Formula  System  Method  Remark  s-orbital spin population in the atom's PAW sphere [electrons]  n_p↑ − n_p↓ within the atomic PAW sphere [electrons]
a-In-Ga-O (cation ratio In:Ga = 1:2)  O atom (neighbours Ga at 1.87 Å (which has 4 O), Ga at 1.89 Å (3 O), Ga at 1.92 Å (5 O); 3.05 Å from the defect) at an O vacancy with one H 2.5 Å away (charge 0; as H on metal; the missing O was bonded to 1 In and 3 Ga; the metals nearest to the vacant site are Ga at 1.8 Å, Ga at 2.0 Å, Ga at 2.3 Å, In at 2.6 Å and Ga at 3.2 Å)  DFT-r2SCAN  a learned potential made the glass; this form is never the stable one in HSE06  0.005  0.040